Within DFT-PBEsol, SrMoF6 (I4/m, No. 87) (-2% uniaxial strain along [110]) (remark: without LO-TO splitting) is found to have a highest phonon wavenumber at q = 0 (without LO–TO splitting) of 634 cm^-1.

Within rVV10+SOC, CsY2TlTe4 (P-6m2, No. 187) is found to have a c33 of 57.32 GPa, a c44 of 20.23 GPa, an isotropic Poisson ratio (VRH) of 0.272, a vL (polycrystal) of 3.098 km s⁻¹, a transverse elastic wave velocity in the polycrystal of 1.734 km s⁻¹ and a Debye temperature (elastic) of 172.0 K.

Mo3Zn (Pm-3n) was studied in AM05 (remark: doubtful: the average over energy may be far from the value at the Fermi level itself, and can even change the other way), where its density of electronic states g(E) within roughly 0.2 eV on either side of the Fermi level equals 0.654 states/eV per atom.

BaY2O4 (barium yttrium oxide) (Fd-3m, No. 227) was studied in SevenNet-l3i5 (machine-learned potential) (remark: without LO-TO splitting), where its highest phonon wavenumber at q = 0 (without LO–TO splitting) equals 533 cm^-1.

Within PET-MAD-S 1.6 (machine-learned potential), In4GaSb5 (R3m, No. 160) is found to have a Hill shear modulus of 22.46 GPa, an isotropic Young's modulus in the Voigt–Reuss–Hill (VRH) scheme of 57.62 GPa, a c11 of 77.95 GPa, a c12 of 28.53 GPa, a c13 of 25.01 GPa and a c33 of 85.20 GPa.

Within HISS+SOC, BaInSb (Cmc2_1, No. 36) is found to have a calculated band gap Eg of 0.32 eV.

Within DFT-r2SCAN, CaV2O5 (Pmmn, No. 59) is found to have a volume per atom of 12.4 Å^3/atom.

Ti2InSi (P4/mmm) was studied in PET-OMat-S (machine-learned potential) (remark: without LO-TO splitting), where its highest phonon wavenumber at q = 0 (without LO–TO splitting) equals 355 cm^-1.

Within DFT-PBEsol, Al5P4As (Imm2, No. 44) (remark: doubtful) is found to have an average ε∞ of 8.542, a Tr(κL)/3 at 300 K of 38.19 W/m·K, an average lattice thermal conductivity of the isotopically pure crystal at 300 K of 38.19 W/m·K and a static refractive index n(0) averaged over directions of 2.923.

Within DFT-PBEsol, CaPtSiGe2 (I4mm, No. 107) (-1.2% biaxial strain in the (110) plane) is found to have a volume per atom of 18.6 Å^3/atom.

BaSrO2 (Pbcm, No. 57) (2 + 2 superlattice) was studied in DFT-HSE06, where its calculated band gap Eg equals 4.01 eV.

PbGeAs2 (I-42d) was studied in vdW-DF3-opt1, where its E_form equals 0.11 eV/atom.